* dihafnium sulfide (Hf2S) (P63/mmc): DFT (LDA) volume 18.2 Å³ per atom
* In2PbCl2Br2 (C2/m), biaxially strained by +2.4% in the (001) plane: rVV10 volume 33.4 Å³ per atom
* AuGa4Sb (R-3m), in the unit cell of AuSn4Sb: DFT-HSE06 density of states within about 0.2 eV of the Fermi level 0.432 states/eV per atom
* CrWB8 (Pmn21), 12 GPa: rSCAN density of states within about 0.4 eV of the Fermi level 0.098 states/eV per atom
* Ag3Ga2FeSeS5 (P1): PET-OMat-S (machine-learned potential) (remark: without LO-TO splitting) highest zone-center phonon frequency 343 cm⁻¹
* Cd4HgS4Te (Cm), biaxially strained by +1.6% in the (001) plane: DFT-PBEsol energy relative to the unstrained cell 2.302 meV/atom, mean in-plane stress, positive in tension 0.938 GPa
* chalcopyrite ZnSiP2 (I-42d), -2.4% biaxial strain in the (110) plane: DFT-HSE06 lattice constant a 5.380 Å, lattice constant c 10.21 Å, density 3.494 g/cm³, mean distance to the nearest neighbour 2.252 Å, shortest distance from Zn to its first shell of neighbours 2.338 Å, longest distance from Zn to its first shell of neighbours 2.369 Å [lab value: unstrained ZnSiP2 (I-42d): density = 3.35 g/cm³ (298 K, pycnometry); unstrained ZnSiP2 (chalcopyrite, I-42d): a = 5.4, c = 10.441 Å (298 K)]
* CoMnO2F2 (Cmmm): r²SCAN+rVV10 (remark: not the ground state) net magnetic moment 1.08 μB per atom
* TiSSe (C2), ordered variant in C2: PET-OMAD-S (machine-learned potential) formation energy -0.92 eV per atom
* Ti3NbCoAl5 (P4mm), -3% uniaxial strain along [001]: DFT (LDA) density of states within about 0.2 eV of the Fermi level 0.784 states/eV per atom
* CFN (Pmmn): vdW-DF3-opt1 volume 16.2 Å³ per atom
* lanthanum yttrium oxide (LaYO3) (P-6m2): RS-DDH computed smallest direct gap 4.434 eV